Simulation summary

HCN on Al/Ir-terminated IrAl(110) by rev-vdW-DF2 => zero-point energy change on adsorption 0.05 eV, net Bader charge on the adsorbate -1.04 e, work function change on adsorption (one adsorbate per 1.02 nm²) -0.35 eV, highest harmonic wavenumber of the adsorbate 3022 cm-1
gaseous WCl3, name: tungsten trichloride by PBE0-D3(BJ)//ωB97X-D3(BJ) (remark: the doublet is spin-contaminated, so the true gap may differ much) => electronic energy of the doublet relative to the quartet 0.58 eV
otherwise H-covered Si(001) with a (2×1) reconstruction, reaction Ge2H6(g) → Ge2H5* + H* (dissociative adsorption) at neighbouring atoms of two dimers in one row (bare Si and bare Si), 2.36 nm² cell by r2SCAN+rVV10 (remark: not checked against measurements) => adsorption energy before reaction (negative if bound) -0.43 eV, reaction energy (from the separated reactants to the product) -2.73 eV
MgO(111) (hydroxylated, bridging OH: 13.1 nm⁻²), O atom (in HMgO; bonded to H and Mg) of the adsorbed product of the step O-Mg(C5H5)* + H2O → O-Mg(OH)* + CpH (earlier: MgCp2 binds at O-H and loses Cp as CpH), coverage 1.09 per nm² by PBEsol ΔSCF on r2SCAN+rVV10 geometries (remark: not checked against measurements; the product may have lower forms) => core-level O 1s binding-energy shift (relative to O bonded to 2 H in gaseous H2O) -6.26 eV
α-cristobalite SiO2(101) with 4.9 single silanols per nm², C atom (bonded to 3 H and C; one of 6 alike) of intact adsorbed Al(iBu)3, coverage 0.61 per nm² by HSE06 ΔSCF on r2SCAN+rVV10 geometries (remark: its lab check passed, but had no case like this) => core-level C 1s binding energy (from the vacuum level of the adsorbate-free surface, calibrated to one measured line) 289.54 eV
tetragonal (P42/nmc) phase of ZrO₂ doped with Ba on 3.12% of cation sites, with 1.56% of the O sites vacant for charge compensation, clamped to the polar phase's (111) plane at 0% biaxial strain, in its own lowest orientation, one quasi-random Zr31BaO63 cell by DFT-LDA (remark: the same calculation in r2SCAN+rVV10 missed its lab check; linear only in small fields) => mean static permittivity (at fixed strain) 45.3, static permittivity normal to the film (at fixed strain, with its fourfold axis at about 55° to the film's normal) 44.8, lowest principal static permittivity (at fixed strain) 23.0, middle principal static permittivity (at fixed strain) 54.3, highest principal static permittivity (at fixed strain) 58.5
a-InGaZnO₄ at a low density of 5.24 g/cm³, In atom (bonded to 4 O; to 5 O without the defect; 2.28 Å from the defect) at an O vacancy (charge 0; the missing O was bonded to 1 In, 1 Ga and 1 Zn; nearest metals Ga at 1.5 Å, Zn at 1.7 Å, In at 2.3 Å, Zn at 3.0 Å and Zn at 3.2 Å) by DFT (r2SCAN) (remark: not checked against measurements; a learned potential made the glass; the structure isn't a minimum in HSE06; with the core hole its sign may differ) => initial-state In 1s binding-energy shift (relative to its element's mean in the defect-free film) 0.25 eV, initial-state In 1s binding-energy shift (relative to the same atom without the defect) 0.39 eV
BaOs₂P₂ (I4/mmm, #139), r2SCAN structure by r2SCAN + SOC + Boltzmann transport with a constant relaxation time (remark: the same calculation in r2SCAN missed its lab check on Hall coefficients for a constant mean free path; so anisotropic that a polycrystal's value can lie far from the mean) => ordinary weak-field Hall coefficient at 295 K (negative if electron-like) (field along a) 2.14 ×10⁻¹⁰ m³/C, ordinary weak-field Hall coefficient at 295 K (negative if electron-like) (field along c) -4.73 ×10⁻¹⁰ m³/C, ordinary weak-field Hall coefficient at 295 K (negative if electron-like) (averaged over directions) -0.150 ×10⁻¹⁰ m³/C
free-standing (100) slab of tetragonal (P42/nmc) Hf₀.₅Zr₀.₅O₂ with 8 cation layers, indexed on a 3.6 × 3.6 × 5.2 Å cell, Hf and Zr in alternate planes, with 3 × (O replaced by NH) on each face per 37 Å² cell by LDA on r2SCAN+rVV10 geometries (remark: not checked against measurements) => energy of the crystal that it was cut from relative to the bulk monoclinic (P21/c) phase 84.5 meV per cation
β-Si₃N₄, vacancy–Si complex (V(N)–Si(N)), charge +1, spin 1/2, on the N site with 3 Si at a mean 1.73 Å and the N site with 3 Si at a mean 1.74 Å, about C1 symmetry, nucleus: N with 3 Si at 1.74 to 1.79 Å, 4.32 Å from the atom with the most spin by PBEsol on HSE06 geometries => isotropic ¹⁴N hyperfine coupling a 20.1 MHz, axial ¹⁴N hyperfine coupling b (A∥ = a + 2b) 2.05 MHz, quadrupole coupling eQVzz/h of ¹⁴N -2.19 MHz, net spin on the atom (in its Voronoi cell) 0.043 electrons
gas-phase dissociative ionization e⁻ + TiMeF3 → TiMeF2 + F⁺ + 2 e⁻ by B2GP-PLYP-D3(BJ)//ωB97X-D3(BJ) (remark: not checked against measurements) => thermochemical threshold energy at 0 K 23.40 eV
OH(ads) on Al₃Ta(110) with Al termination by optB88-vdW//rev-vdW-DF2 (remark: the same calculation in rev-vdW-DF2 missed its lab check) => formation energy (against H2O(g) and H2(g)) -1.55 eV
amorphous GaZnO_x (Ga/Zn = 5/1), Ga atom (bonded to 5 O at 1.87 to 2.11 Å), defect-free, quenched sample 2 by HSE06 on r2SCAN geometries (remark: such values missed their lab check; a learned potential made the glass) => quadrupole coupling C_Q of ⁷¹Ga 11.8 MHz
gas-phase reaction P(NCO)3 → P(NCO)2 + NCO by CCSD(T)//PBE0-D3(BJ) (remark: not checked against measurements) => bond dissociation enthalpy at 298 K 353.4 kJ/mol
a single Fe adatom on Mo(110) by DFT (PBEsol) (remark: the same calculation in r2SCAN+rVV10 missed its lab check on metal adatoms) => adsorption energy from the free atom (negative if bound) -4.885 eV
an adatom of Sn on free-standing monolayer 1T-SnS2 by r2SCAN+rVV10 => most stable charge with Fermi level in mid gap 1 e